First-principles data

With mBJ, we obtain for Sn3P4 [P-43m, no. 215] (biaxially strained by +1.6% in the (111) plane) a threshold energy for strong absorption (10 per micrometer) of 1.852 eV, a R(589 nm) of 38.53 %, a n at 589 nm of 4.090, an optical extinction coefficient at a wavelength of 589 nm of 0.840, a n at 193 nm of 1.222 and an optical extinction coefficient at a wavelength of 193 nm of 2.506.